DFT results

With DFT (PBEsol), we obtain for a neutral vacancy on the Mn sublattice (V_Mn) in C15 ZrMn2 (24-atom supercell) an avg. 1NN radial relaxation around the defect (+ outward, − inward) of -0.011 Å and a largest atomic shift in the host crystal of 0.048 Å.
With DFT (PBEsol), we obtain for a neutral Ge-on-C antisite defect (Ge_C) (site 2 of 5) in C5 Ge1 Si5 Sn1 (space group #156) (36-atom supercell) an avg. 1NN radial relaxation around the defect (+ outward, − inward) of 0.318 Å and a largest atomic shift in the host crystal of 0.613 Å.
With DFT (PBE), we obtain for a neutral vacancy on the Hg sublattice (V_Hg) (site 3 of 3) in ordered Hg2Sn0.5Ge0.5Se4 (space group #5) (28-atom supercell) an avg. 1NN radial relaxation around the defect (+ outward, − inward) of -0.309 Å and a largest atomic shift in the host crystal of 1.220 Å.
With DFT (PBEsol), we obtain for a neutral Mn-on-Co antisite defect (Mn_Co) in Heusler Co2MnGa (space group #225) (32-atom supercell) (remark: doubtful) an avg. 1NN radial relaxation around the defect (+ outward, − inward) of 0.020 Å and a largest atomic shift in the host crystal of 0.048 Å.
Calculations on a neutral B-on-Al antisite defect (B_Al) in Al1 As1 B1 Sb1 (space group #160) (28-atom supercell) with DFT (PBE) yield an avg. 1NN radial relaxation around the defect (+ outward, − inward) of -0.253 Å and a largest atomic shift in the host crystal of 0.255 Å.
With r2SCAN+D3(BJ), we obtain for a neutral vacancy on the S sublattice (V_S) (site 2 of 6) in S3 Se1 Ta1 W1 (space group #156) (36-atom supercell) an avg. 1NN radial relaxation around the defect (+ outward, − inward) of -0.008 Å and a largest atomic shift in the host crystal of 0.071 Å.
With DFT (PBEsol), we obtain for a neutral vacancy on the Li sublattice (V_Li) (site 1 of 2) in ordered LiTa0.5Nb0.5O3 (space group #146) (40-atom supercell) an avg. 1NN radial relaxation around the defect (+ outward, − inward) of 0.104 Å and a largest atomic shift in the host crystal of 0.128 Å.
With r2SCAN meta-GGA, we obtain for a neutral vacancy on the C sublattice (V_C) (site 2 of 3) in C5 Hf3 W3 (space group #8) (33-atom supercell) an avg. 1NN radial relaxation around the defect (+ outward, − inward) of 0.033 Å and a largest atomic shift in the host crystal of 0.073 Å.
With PBE+D3(BJ), we obtain for a neutral S-on-Se antisite defect (S_Se) (site 5 of 5) in ordered W0.25Mo0.75S0.75Se1.25 (space group #156) (36-atom supercell) an avg. 1NN radial relaxation around the defect (+ outward, − inward) of -0.034 Å and a largest atomic shift in the host crystal of 0.035 Å.
With r2SCAN meta-GGA, we obtain for a neutral Mo-on-W antisite defect (Mo_W) (site 2 of 2) in Mo1 N3 W2 (space group #38) (30-atom supercell) an avg. 1NN radial relaxation around the defect (+ outward, − inward) of 0.032 Å and a largest atomic shift in the host crystal of 0.040 Å.
With DFT (PBEsol), we obtain for a neutral vacancy on the O sublattice (V_O) (next to 2 Zr) in Ba2 O6 Sn1 Zr1 (space group #123) (30-atom supercell) an avg. 1NN radial relaxation around the defect (+ outward, − inward) of 0.055 Å and a largest atomic shift in the host crystal of 0.157 Å.
Calculations on a neutral Ge vacancy in K2GeAs2 (space group Ibam) (30-atom cell) with r2SCAN meta-GGA yield an avg. 1NN radial relaxation around the defect (+ outward, − inward) of 0.062 Å and a largest atomic shift in the host crystal of 0.178 Å.